antiparallel bilayer of GaSe-type AlSe on HfSe2 sliding from AbC AccA to AbC BaaB stacking, stacking sequence read from the bottom up, capital letters denote anions, lattice-matched by strain / LDA (remark: not checked against measurements; the LDA lacks long-range dispersion) / interlayer binding energy (in AbC AccA stacking): 10.98 meV/Å²
bilayer of GaSe-type GaInTe2 (Te-In-Ga-Te from the bottom) on GaSe-type GaInTe2 (Te-Ga-In-Te from the bottom) sliding from AbbA BaaB to AbbA CbbC stacking, stacking written from the bottom layer up, anion sites capitalized / optB86b-vdW (remark: not checked against measurements; sensitive to the choice of valence shells) / interlayer binding energy (in AbbA CbbC stacking): 18.63 meV/Å² / interlayer slip barrier out of AbbA CbbC stacking: 22.21 meV per unit cell / sliding barrier per area (out of AbbA CbbC stacking): 1.460 meV/Å² / energy barrier to sliding out of AbbA BaaB stacking: 20.61 meV per unit cell / peak interlayer shear stress (out of AbbA CbbC stacking): 316 MPa
monolayer HfSe2 on a polar monolayer of α-In2Se3-type Al2Se3, 1×1 on 1×1 cells, the polar layer strained to fit, the polar layer's dipole away from HfSe2, which lies on its sixfold side / r²SCAN+rVV10 (remark: not checked against measurements) / interlayer binding energy: 16.72 meV/Å² / vertical separation between the closest atomic planes of neighboring layers: 3.210 Å / electric potential of the vacuum above relative to the vacuum below: -1.985 V / transferred electron density Δn from the polar layer to HfSe2: 0.78 ×10¹² cm⁻²
6-layer stack of BN in Ab Bc Ab Bc Ab Bc stacking, stacking written from the bottom layer up, anion sites capitalized / optB86b-vdW (remark: not checked against measurements; this method probably binds layers somewhat too strongly) / interlayer binding energy per van der Waals gap: 25.67 meV/Å²
single ZrSe2 sheet placed on a single polar sheet of CuBiP2Se6, √3×√3/1×1 supercell, twist angle 30°, polar layer strained to match, its polarization pointing toward ZrSe2, which is on its Cu side / rev-vdW-DF2 (remark: not checked against measurements; sensitive to the choice of valence shells) / interlayer binding energy: 19.51 meV/Å² / vertical separation between the closest atomic planes of neighboring layers: 3.060 Å
parallel bilayer of Sb2Te3 sliding from AbCaB CaBcA to AbCaB AbCaB stacking, stacking written from the bottom layer up, anion sites capitalized / LDA (remark: not checked against measurements; the LDA lacks long-range dispersion) / interlayer binding energy (in AbCaB CaBcA stacking): 20.83 meV/Å²